First-principles data

Task: estimate the SevenNet-l3i5 (machine-learned potential) result for Rh8Fe in I4/mmm.
Answer: lowest zone-centre optic mode frequency (negative when imaginary) 87.36 cm^-1